DFT results

Task: estimate the PBEsol result for LiO<sub>3</sub>Br (R3m).
Answer: elastic constant C44 4.16 GPa

Q: What does PBEsol give for Mo (Im-3m) (at 7.5 GPa)?
A: The elastic constant C44 is 115.1 GPa, the Poisson's ratio (Hill average) is 0.312, the longitudinal speed of sound in a polycrystal is 6.783 km/s, the transverse speed of sound in a polycrystal is 3.548 km/s and the elastic Debye temperature is 480.2 K.
In experiments on Mo (Im-3m) at ambient pressure, the Poisson's ratio is 0.293 (fiber), the transverse speed of sound is 3350 m/s, or 3.35 km/s (298 K) and the Debye temperature is 460 K (calorimetric, natural isotopic composition). In experiments on Mo (bcc, Im-3m) at ambient pressure, the C44 is 110 GPa and the longitudinal speed of sound is 6485 m/s (polycrystal).

Q: What does PET-OMAD-S (machine-learned potential) give for SrRu<sub>2</sub>P<sub>2</sub> (I4/mmm)?
A: The elastic constant C44 is 40.61 GPa, the Poisson's ratio (Hill average) is 0.234, the longitudinal speed of sound in a polycrystal is 4.972 km/s, the transverse speed of sound in a polycrystal is 2.928 km/s and the elastic Debye temperature is 370.7 K.

Q: What does SevenNet-l3i5 (machine-learned potential) give for TiTa3Al2C2 (P3m1)?
A: The elastic constant C44 is 78.36 GPa, the Poisson's ratio (Hill average) is 0.312, the longitudinal speed of sound in a polycrystal is 5.237 km/s, the transverse speed of sound in a polycrystal is 2.735 km/s and the elastic Debye temperature is 374.5 K.

Task: estimate the PET-OMAD-S (machine-learned potential) result for Al2PAs (P-4m2).
Answer: elastic constant C44 50.36 GPa, Poisson's ratio (Hill average) 0.283, Vickers hardness (empirical estimate) 5.817 GPa, longitudinal speed of sound in a polycrystal 6.445 km/s, transverse speed of sound in a polycrystal 3.543 km/s and elastic Debye temperature 422.0 K

Q: What does PBEsol give for rock-salt TiN (Fm-3m)?
A: The elastic constant C44 is 171.0 GPa, the Poisson's ratio (Hill average) is 0.227, the longitudinal speed of sound in a polycrystal is 10.15 km/s, the transverse speed of sound in a polycrystal is 6.033 km/s and the elastic Debye temperature is 945.6 K.
As measured, TiN (Fm-3m) has a C44 of 170 GPa (cubic), a Poisson's ratio of 0.25, a longitudinal speed of sound of 9.4 km/s (Brillouin scattering), a transverse speed of sound of 5.72 km/s (Brillouin scattering) and a Debye temperature of 650 K.

Q: What does PBEsol give for Ti<sub>2</sub>Sn (P6<sub>3</sub>/mmc)?
A: The elastic constant C44 is 54.15 GPa, the Poisson's ratio (Hill average) is 0.280, the longitudinal speed of sound in a polycrystal is 5.616 km/s, the transverse speed of sound in a polycrystal is 3.105 km/s and the elastic Debye temperature is 395.2 K.

Task: estimate the PET-OMAD-S (machine-learned potential) result for NiRhAl<sub>2</sub> (P4/mmm).
Answer: elastic constant C44 112.4 GPa, Poisson's ratio (Hill average) 0.316, longitudinal speed of sound in a polycrystal 6.122 km/s, transverse speed of sound in a polycrystal 3.173 km/s and elastic Debye temperature 456.1 K